Simulation summary

With vdW-DF-cx, we obtain for the (100) surface of MgLa2Y in I-4m2 (12.3 Å film) a D(E) averaged from about 0.2 eV below to about 0.2 eV above E_F of 1.447 states/eV per atom.
Calculations on the (11-20) surface of HfAuIn in P-6m2 (9.3 Å film) with r²SCAN+rVV10 (remark: doubtful) yield a D(E) averaged from about 0.2 eV below to about 0.2 eV above E_F of 0.630 states/eV per atom.
Calculations on Zn_Al in TaW6Al in P4/mmm (1 out of 4) with r²SCAN+D3(BJ)-ATM yield a D(E) averaged from about 0.4 eV below to about 0.4 eV above E_F of 0.648 states/eV per atom.
With DFT-r2SCAN, we obtain for neutral Va_Sc in Y3ScO6 in Cmc21 (simulation box of 40 atoms) a total magnetic moment per cell of 3 Bohr magnetons and a highest spin magnetic moment among all atomic sites of 0.766 Bohr magnetons.
Calculations on Cd2SnSe4 in Fmm2 with DFT-PBEsol yield a mean atomic volume of 28.7 Å³/atom.
With DFT-r2SCAN, we obtain for neutral Va_Ni (site 1 of 3) in Ca2Ni4InSb3 in P-4m2 (simulation box of 30 atoms) a D(E) averaged from about 0.4 eV below to about 0.4 eV above E_F of 0.535 states/eV per atom.
Calculations on ordered Hf0.5Ti0.5B2 in I-4m2 with DFT-r2SCAN yield a formation enthalpy of -1.03 eV/atom.
With OFR2, we obtain for C substituting for N in ScZrN in P3m1 (1 in 9) (remark: doubtful: it includes the strain energy of another functional's geometry) a ΔE_sub of 2.17 eV.